Formula, Symmetry, Theory, Result
GdPaO4, I4_1/amd, r²SCAN, largest atomic magnetic moment 6.88 μB; magnetization 0.00 T; energy change from FM to the most stable non-FM ordering -1 meV per magnetic atom
Cd2OsO6, P4_2/mnm, r²SCAN, V/N 13.1 Å3/atom